V3Si on Si(110), with segregated Sb was studied in DFT (r2SCAN), where its specific interface energy γi equals 0.78 J m-2. amorphous ZrO2 with a largely disordered Zr3Ti overlayer, with 7 O/nm² at the interface was studied in r2SCAN with HSE06 band edges (remark: a learned potential made the glass; doubtful), where its p-type Schottky barrier height equals 4.396 eV. Within r2SCAN+rVV10 with HSE06 band edges, a Ti2CCl2 contact to 1L-GeSe (remark: this method failed a lab check: a barrier's change between two contacts, against spectra) is found to have an n-type Schottky barrier height of 1.377 eV and a p-type Schottky barrier height of 0.493 eV. NbGe2/SiGe(110) was studied in r2SCAN with HSE06 band edges, where its n-type Schottky barrier height equals 0.66 eV and its p-type Schottky barrier height equals 0.38 eV.